amorphous In-Ga-Zn-O (In:Ga:Zn = 4:2:3), O atom (bonded to 2 In and 1 Zn; 3.00 Å from the defect) at interstitial H (charge -1; as H on metal; nearest metals Zn at 1.7 Å, In at 2.0 Å, Zn at 2.4 Å, Ga at 3.2 Å and In at 3.2 Å) by HSE06 on r²SCAN geometries (remark: such values missed their lab check; a learned potential made the glass; usually not the lowest form at this charge) → nuclear quadrupole coupling constant C_Q of ¹⁷O 5.72 MHz